{"formula": "CoNi2Ga", "sg": "P4/mmm", "xc": "PBEsol", "mixing energy relative to Co3Ga and Ni3Ga in the Pm-3m structure [meV atom⁻¹]": 23.68}